Q: What does r2SCAN meta-GGA give for Zn5Ti2Ge (Pbam, orthorhombic)?
A: The magnitude of C_Q(Ge) is 75.8 MHz and the Ge NQR frequency ν_NQR (highest line) is 12.6 MHz.

Q: What does r2SCAN+rVV10 give for CaSr3S4 (P4/mmm, tetragonal)?
A: The E(VB) − E(VB−1) is 0.00 eV.

Task: estimate the r2SCAN meta-GGA result for SnNb6Ti2 (C2/m, monoclinic).
Answer: elastic stiffness constant C46 -11.2 GPa

Q: What does r2SCAN meta-GGA give for CsZnTiOF5 (Imma)?
A: The energy above the convex hull is 22 meV atom⁻¹, the cohesive energy is 4.74 eV atom⁻¹ and the ρ_calc is 4.27 g/cm³.

Q: What does r2SCAN+rVV10 give for Bi2Y4AsTe (P2/m, monoclinic)?
A: The Te 5p partial density of states at the Fermi level per eV per Te atom is 0.053.

Task: estimate the r2SCAN+U result for Ni5SbP6O24 (R3, rhombohedral).
Answer: elastic stiffness constant C15 0.2 GPa

Task: estimate the r2SCAN+U result for MgCr2O2(PO4)2 (Fddd).
Answer: shortest P–O bond length 1.53 Å, shortest Cr–O bond length 1.78 Å and shortest Mg–O bond length 2.20 Å

Task: estimate the r2SCAN meta-GGA result for CuBaF4 (Cmc2_1, orthorhombic).
Answer: EFG V_zz (Ba) 6.95 ×10²¹ V/m², Ba quadrupolar asymmetry parameter η_Q 0.70, magnitude of C_Q(Ba) 39.7 MHz, Ba NQR frequency ν_NQR (highest line) 21.4 MHz, EFG V_zz (Cu) -21.5 ×10²¹ V/m² and Cu quadrupolar asymmetry parameter η_Q 0.06

Task: estimate the r2SCAN meta-GGA result for DyPtGe (Pnma).
Answer: shortest Pt–Ge bond length 2.54 Å and shortest Dy–Pt bond length 2.99 Å

Task: estimate the r2SCAN meta-GGA result for Mg5PdIn4 (P4/mmm).
Answer: palladium 4d occupation number per atom 9.7, occupied Pd 4d band centre relative to E_F -3.33 eV, indium 5s occupation number per atom 1.4, occupied In 5s band centre relative to E_F -5.48 eV, indium 5p occupation number per atom 2.8 and occupied In 5p band centre relative to E_F -3.05 eV

Q: What does r2SCAN meta-GGA give for glaserite-type V2LuRb3O8?
A: The hole effective mass in the ab plane is 8.1 m₀ and the m_h* along c is 4.0 m₀.

Task: estimate the r2SCAN meta-GGA result for Pd2IrMg6 (P-3m1, trigonal).
Answer: Ir 5d partial density of states at the Fermi level per eV per Ir atom 0.45 and Pd 4d partial density of states at the Fermi level per eV per Pd atom 0.15

Task: estimate the r2SCAN meta-GGA result for Cu15Pd2La2 (R-3m, rhombohedral).
Answer: ε_2 at 0.5 eV excluding the intraband (Drude) term 143, ε_2 at 0.75 eV excluding the intraband (Drude) term 73, ε_2 at 1 eV excluding the intraband (Drude) term 44, ε_2 at 1.25 eV excluding the intraband (Drude) term 32, ε_2 at 1.5 eV excluding the intraband (Drude) term 21 and ε_2 at 2 eV excluding the intraband (Drude) term 15

Task: estimate the r2SCAN+rVV10 shifted to the HSE06 gap result for C4H18B12 (C2/c, monoclinic).
Answer: direct absorption onset at α = 1 μm⁻¹ 5.12 eV, calculated excess of the optical onset over the energy gap 0.07 eV, direct absorption onset at α = 10 μm⁻¹ 5.14 eV, coefficient of direct absorption for 589 nm light 0.00 per μm and limiting efficiency of a 0.5-micrometre-thick solar cell based on the direct absorption spectrum 0.0 %

Task: estimate the r2SCAN meta-GGA result for In2MgLa2 (P4/mbm, tetragonal).
Answer: elastic stiffness constant C11 70.7 GPa, elastic stiffness constant C12 26.2 GPa, elastic stiffness constant C13 38.0 GPa, elastic stiffness constant C33 86.3 GPa, elastic stiffness constant C44 40.4 GPa and elastic stiffness constant C66 19.1 GPa

Task: estimate the r2SCAN meta-GGA result for Zn3RhNi2Zr3 (P-62m, hexagonal).
Answer: L* 78, redness (a*) -4, CIE b* -2 and CIELAB chroma C* 5